DFT results

We ran r2SCAN+rVV10 on a freestanding Hf0.5Zr0.5O2 membrane with (111) faces and 4 cation layers, derived from the polar oIII polymorph (Pca2_1) (polar axis c, Hf and Zr in alternate planes, with 1 × (OH⁻ added on the positive face and H⁺ added on the negative face) per 45 Å² cell) (remark: the same calculation in HSE06 missed its lab check; sensitive to the arrangement of H; the k-mesh can miss a band edge) and found that its bulk-based ionization potential (IP) of the positive polar face is 6.97 eV and its IE from the bulk valence band edge (P⁻ face) is 6.50 eV.
We ran HSE06 on r2SCAN+rVV10 geometries on a free-standing (001) film of 6 cation layers cut from monoclinic (P21/c) ZrO2 (with 2 × (O added as a peroxide) on each face per 27 Å² cell) (remark: not checked against measurements; the k-mesh can miss a band edge) and found that its E_vac − E_VBM averaged over both surfaces is 8.52 eV, its mean electron affinity of the two faces is 4.19 eV and its computed band gap (counting any surface states) is 4.33 eV.
We ran r2SCAN+rVV10 on a slab model of the monoclinic HfO2 (-111) surface (P21/c, free-standing, 5 cation layers) (with 6 H2O taken up on each face per 44 Å² cell) (remark: the same calculation in HSE06 missed its lab check; some molecules are loosely bound and turn easily; sensitive to the arrangement of H; the k-mesh can miss a band edge) and found that its ionisation potential from the bulk valence band maximum averaged over the two faces is 5.73 eV.
We ran one-shot HSE06 on r2SCAN+rVV10 orbitals and geometries on a free-standing (110) film of 10 cation layers cut from rock salt (Fm-3m) MgO (2×2 cell, with 5 H2O taken up on each face per 50 Å² cell) (remark: not checked against measurements; some molecules are loosely bound and turn easily; sensitive to the arrangement of H; the k-mesh can miss a band edge) and found that its E_vac − E_VBM averaged over both surfaces is 7.50 eV, its mean electron affinity of the two faces is 1.35 eV and its computed band gap (counting any surface states) is 6.15 eV.